Computed values

## amorphous InGaZnO_x (In/Ga/Zn molar ratio 2/1/1), In atom (bonded to 5 O at 2.04 to 2.27 Å), pristine, quenched model 6
r²SCAN results
remark: such values missed their lab check, which had only other elements; a learned potential made the glass
¹¹⁵In NMR quadrupolar coupling parameter C_Q: 198 MHz
electric field gradient asymmetry parameter: 0.11

## amorphous Ga-Zn oxide (Ga:Zn = 1:2), O atom (bonded to 1 Ga and 3 Zn; 2.72 Å from the defect) at an O vacancy (charge 0; the missing O was bonded to 1 Ga and 3 Zn; nearest metals Zn at 1.5 Å, Ga at 1.7 Å, Zn at 2.0 Å, Zn at 3.1 Å and Zn at 3.2 Å)
r²SCAN results
remark: not checked against measurements; a learned potential made the glass; with the core hole its sign may differ
initial-state O 1s binding energy relative to the average for oxygen in the defect-free film: 0.24 eV
initial-state O 1s core-level shift (CLS) from the same atom's binding energy in the pristine structure: 0.07 eV

## amorphous InGaZnO_x (In/Ga/Zn molar ratio 3/1/2), Zn atom (neighbours O at 1.97, 2.02, 2.12 and 2.17 Å; H at 1.71 Å; nearest metal Ga at 2.74 Å; 1.71 Å from the defect) at interstitial H (charge -1; as H on metal; nearest metals Zn at 1.7 Å, Ga at 1.8 Å, In at 2.6 Å, Ga at 3.2 Å and Zn at 3.2 Å)
HSE06 on r2SCAN geometries results
remark: such values missed their lab check; a learned potential made the glass; usually not the lowest form at this charge
⁶⁷Zn NMR quadrupolar coupling parameter C_Q: -11.1 MHz
electric field gradient asymmetry parameter: 0.54

## monoclinic Ga2O3, N_O defect, energetically preferred configuration in each charge state
DD-r2SCAN results
remark: not checked against measurements
relaxation volume for q = -1, E_F at the VBM: 3.8 Å3
charge-state -1 relaxation volume, Fermi level pinned to the conduction band edge: -3.4 Å3
∂E^f/∂ε_biax, (001) plane, tensile ε > 0, q = -1, E_F = VBM: -82 meV/%
strain derivative of the defect formation energy under uniaxial tension along [100], charge state -1, Fermi level at the VBM: -33 meV/%

## bare TiN(100) versus amorphous SiO2 with 4.1 OH per nm², initial uptake of MoCl5 after the inhibitor 1,3-dimethylimidazol-2-ylidene (100 Pa; a full layer wherever it stays), precursor partial pressure 10 Pa
transition-state theory on optB88-vdW//r2SCAN+rVV10 (no better than guessing on published processes) results
remark: r2SCAN+rVV10 missed its lab check on sticking probabilities; first steps on ideal surfaces, not a film's selectivity; one patch of a glass that a learned potential made; the slab has a lower form; this approach missed its lab check on selectivity; uptake on SiO2 may be too low; uptake on TiN(100) may be too high
log₁₀(r(TiN(100))/r(SiO2)), T = 250 °C: 0.0
log₁₀(r(TiN(100))/r(SiO2)), T = 400 °C: 0.4
log₁₀(r(TiN(100))/r(SiO2)), T = 550 °C: 1.0

## gaseous P4⁺, doublet, cation of: tetraphosphorus
ωB97X-D3(BJ) results
zero point energy (ZPE): 0.170 eV

## a-InGaZnO4 (low density, 4.75 g/cc), In atom (bonded to 5 O; 3.90 Å from the defect) at an O vacancy holding two H (charge +2; as one H on metal and a hydroxyl; the missing O was bonded to 2 In, 1 Ga and 1 Zn; nearest metals Zn at 2.0 Å, Ga at 2.1 Å, In at 2.6 Å, In at 2.7 Å and Ga at 3.3 Å)
HSE06 on r2SCAN geometries results
remark: such values missed their lab check, which had only other elements; a learned potential made the glass; the sign means little, as η is near 1
¹¹⁵In NMR quadrupolar coupling parameter C_Q: -189 MHz

## SiMeCl3 adsorbed on bare Cu(111), coverage 1.14 × 10¹⁴ cm⁻², molecular state
r2SCAN+rVV10 results
remark: at best metastable, as a reacted form is lower in r2SCAN+rVV10
substrate deformation energy E_def,sub: 0.01 eV
adsorbate distortion energy: 0.00 eV
interaction energy of the deformed adsorbate and surface: -0.53 eV
dispersion component of the adsorption energy from the nonlocal correlation functional: -0.39 eV

## elementary step Al(CH3)3* → Al(CH3)2* + CH3* over the Al termination of θ-CuAl2(001) in the presence of 2.2 preadsorbed acac ligands per nm², 1.83 nm² cell, acac: acetylacetonate
rev-vdW-DF2 results
remark: this method missed its lab check on clean surfaces' barriers; the layer has a lower arrangement that the search missed; the layer rearranges into a higher form than its reference, and a lower one may exist; the barrier may be too low, as DFT didn't follow the whole path; getting through the layer probably has a higher barrier; it binds differently on the clean surface; the clean surface's cell may differ in width
TS energy shift, covered minus clean surface, gas-referenced: 1.32 eV

## beta-MoSi2 (P6_222, No. 180), H_i defect
HSE06 results
remark: this method missed its lab check
max. stable charge state q: 1 e
lowest stable charge state q: 0.00 e

## zinc-blende SiGe, Cu_Si defect, ordered alloy, lowest-energy configuration for each charge state
HSE06 results
remark: the spin is unsure; not checked against measurements
(-/2-) charge transition level above the VBM: 0.71 eV
pressure derivative of the (-1/-2) level position above the valence-band maximum: 10 meV/GPa
pressure coefficient of the (-1/-2) transition level relative to the conduction band, as depth below the CBM: -27 meV/GPa

## AsH3 adsorbed on bare Cu2O(111), coverage 0.81 per nm², intact
r2SCAN+rVV10 results
remark: distant slab atoms move, so it may depend on the cell's size; the surface is metastable, as it has a lower form
adsorbate net charge from Bader analysis: 0.22 e
ΔE_vac on adsorption: -0.76 eV